DFT results

PBEsol+DMFT run on TiTe2 (titanium ditelluride) (space group P63/mmc, no. 194) finished: largest lasting magnetic moment of any d shell in the paramagnetic regime = 0.107 μB, largest unscreened (instantaneous) d-shell local moment = 1.524 μB, mass enhancement m*/m = 1.126
PBEsol+DMFT run on Heusler Co2MnGa (space group Fm-3m), +3.6% biaxial strain in the (001) plane finished: largest lasting magnetic moment of any d shell in the paramagnetic regime = 3.252 μB, largest unscreened (instantaneous) d-shell local moment = 3.473 μB
PBEsol+DMFT run on FeCo5 (space group Cmmm, no. 65), on the lattice of Cu5Fe finished: largest lasting magnetic moment of any d shell in the paramagnetic regime = 2.315 μB, largest unscreened (instantaneous) d-shell local moment = 2.648 μB
PBEsol+DMFT run on FeCr2 (space group P-3m1, no. 164) finished: largest lasting magnetic moment of any d shell in the paramagnetic regime = 1.257 μB, largest unscreened (instantaneous) d-shell local moment = 2.100 μB, mass enhancement m*/m = 2.307
PBEsol+DMFT run on ZnPd4O8 (space group R-3m, no. 166) finished: largest lasting magnetic moment of any d shell in the paramagnetic regime = 1.654 μB, largest unscreened (instantaneous) d-shell local moment = 1.744 μB
PBEsol+DMFT run on Ga2MnSbO8 (space group Cmmm, no. 65), at 10 GPa finished: largest lasting magnetic moment of any d shell in the paramagnetic regime = 2.226 μB, largest unscreened (instantaneous) d-shell local moment = 2.637 μB, mass enhancement m*/m = 1.949
PBEsol+DMFT run on Sn2Co2Pd (space group Pmma, no. 51) finished: largest lasting magnetic moment of any d shell in the paramagnetic regime = 0.353 μB, largest unscreened (instantaneous) d-shell local moment = 1.432 μB, mass enhancement m*/m = 1.547
PBEsol+DMFT run on hexagonal Laves phase Mn2Co3Ge (space group P63/mmc) finished: largest lasting magnetic moment of any d shell in the paramagnetic regime = 3.618 μB, largest unscreened (instantaneous) d-shell local moment = 3.761 μB
PBEsol+DMFT run on Ge4RuP4 (space group P1, no. 1) finished: largest lasting magnetic moment of any d shell in the paramagnetic regime = 0.052 μB, largest unscreened (instantaneous) d-shell local moment = 1.356 μB
PBEsol+DMFT run on Zr3NiO (space group Cmcm), -0.5% uniaxial strain along [100] finished: largest lasting magnetic moment of any d shell in the paramagnetic regime = 0.043 μB, largest unscreened (instantaneous) d-shell local moment = 1.060 μB, mass enhancement m*/m = 1.058
PBEsol+DMFT run on V2NbTaS6 (space group R3, no. 146) finished: largest lasting magnetic moment of any d shell in the paramagnetic regime = 1.539 μB, largest unscreened (instantaneous) d-shell local moment = 2.264 μB
PBEsol+DMFT run on IrMnO4 (space group P21, no. 4), on the lattice of MnCoO4 finished: largest lasting magnetic moment of any d shell in the paramagnetic regime = 2.921 μB, largest unscreened (instantaneous) d-shell local moment = 3.136 μB
PBEsol+DMFT run on Sn2VSSe5 (space group P3m1) finished: largest lasting magnetic moment of any d shell in the paramagnetic regime = 1.320 μB, largest unscreened (instantaneous) d-shell local moment = 2.079 μB, mass enhancement m*/m = 2.262
PBEsol+DMFT run on CrRbS2O8 (space group P-3, no. 147) finished: largest lasting magnetic moment of any d shell in the paramagnetic regime = 2.933 μB, largest unscreened (instantaneous) d-shell local moment = 3.067 μB
PBEsol+DMFT run on CuAuBr6 (space group R-3, no. 148), -1% biaxial strain in the (0001) plane finished: largest lasting magnetic moment of any d shell in the paramagnetic regime = 0.000 μB, largest unscreened (instantaneous) d-shell local moment = 0.238 μB
PBEsol+DMFT run on Nb4Cd3 (space group I4/mmm) finished: largest lasting magnetic moment of any d shell in the paramagnetic regime = 0.209 μB, largest unscreened (instantaneous) d-shell local moment = 1.788 μB, mass enhancement m*/m = 1.133
PBEsol+DMFT run on C10H12Br2CuN4O2 (space group P-1), at 1 GPa finished: largest lasting magnetic moment of any d shell in the paramagnetic regime = 0.106 μB, largest unscreened (instantaneous) d-shell local moment = 0.422 μB, mass enhancement m*/m = 1.064
PBEsol+DMFT run on ZrCrSi4C6 (space group Pmm2), -3% uniaxial strain along [001], other dimensions held finished: largest lasting magnetic moment of any d shell in the paramagnetic regime = 0.735 μB, largest unscreened (instantaneous) d-shell local moment = 2.012 μB, mass enhancement m*/m = 1.664
PBEsol+DMFT run on Sr2CuO3 (distrontium cuprate) (space group Immm, no. 71), +1.5% biaxial strain in the (100) plane finished: largest lasting magnetic moment of any d shell in the paramagnetic regime = 0.145 μB, largest unscreened (instantaneous) d-shell local moment = 0.758 μB, mass enhancement m*/m = 1.617
PBEsol+DMFT run on Al3Ni2 (space group I4/mmm, no. 139) finished: largest lasting magnetic moment of any d shell in the paramagnetic regime = 0.026 μB, largest unscreened (instantaneous) d-shell local moment = 0.928 μB, mass enhancement m*/m = 1.103
PBEsol+DMFT run on GaRhGd (space group P-62m, no. 189) finished: largest lasting magnetic moment of any d shell in the paramagnetic regime = 0.048 μB, largest unscreened (instantaneous) d-shell local moment = 1.181 μB, mass enhancement m*/m = 1.029
PBEsol+DMFT run on Rh2MnYLa (space group Pmmn, no. 59) finished: largest lasting magnetic moment of any d shell in the paramagnetic regime = 3.847 μB, largest unscreened (instantaneous) d-shell local moment = 3.954 μB
PBEsol+DMFT run on AlB2-type molybdenum diboride, +1.5% biaxial strain in the (11-20) plane finished: largest lasting magnetic moment of any d shell in the paramagnetic regime = 0.156 μB, largest unscreened (instantaneous) d-shell local moment = 1.749 μB, mass enhancement m*/m = 1.143
PBEsol+DMFT run on CoRh6Pt (space group P4/mmm) finished: largest lasting magnetic moment of any d shell in the paramagnetic regime = 1.032 μB, largest unscreened (instantaneous) d-shell local moment = 1.778 μB, mass enhancement m*/m = 1.546
PBEsol+DMFT run on AlAg2Ti (space group Fm-3m, no. 225) finished: largest lasting magnetic moment of any d shell in the paramagnetic regime = 0.295 μB, largest unscreened (instantaneous) d-shell local moment = 1.717 μB, mass enhancement m*/m = 1.271
PBEsol+DMFT run on Heusler GaIr2Mn finished: largest lasting magnetic moment of any d shell in the paramagnetic regime = 3.667 μB, largest unscreened (instantaneous) d-shell local moment = 3.817 μB
PBEsol+DMFT run on FeTe5 (space group Cmmm, no. 65) finished: largest lasting magnetic moment of any d shell in the paramagnetic regime = 1.696 μB, largest unscreened (instantaneous) d-shell local moment = 2.164 μB
PBEsol+DMFT run on GaCo2Ti (space group Fm-3m, no. 225) finished: largest lasting magnetic moment of any d shell in the paramagnetic regime = 0.372 μB, largest unscreened (instantaneous) d-shell local moment = 1.577 μB, mass enhancement m*/m = 1.709
PBEsol+DMFT run on V2ZnMg3O8 (space group R-3m, no. 166), +2.4% uniaxial strain along [0001] finished: largest lasting magnetic moment of any d shell in the paramagnetic regime = 0.998 μB, largest unscreened (instantaneous) d-shell local moment = 1.542 μB
PBEsol+DMFT run on MgZr3Ir2NiIn2 (space group Amm2) finished: largest lasting magnetic moment of any d shell in the paramagnetic regime = 0.047 μB, largest unscreened (instantaneous) d-shell local moment = 0.931 μB, mass enhancement m*/m = 1.034
PBEsol+DMFT run on Ti2VTe4 (space group P-1), +2.4% biaxial strain in the (001) plane, other dimensions held finished: largest lasting magnetic moment of any d shell in the paramagnetic regime = 2.618 μB, largest unscreened (instantaneous) d-shell local moment = 2.924 μB
PBEsol+DMFT run on Co2Pt2PdMn2Ni (space group C2/m) finished: largest lasting magnetic moment of any d shell in the paramagnetic regime = 3.822 μB, largest unscreened (instantaneous) d-shell local moment = 3.938 μB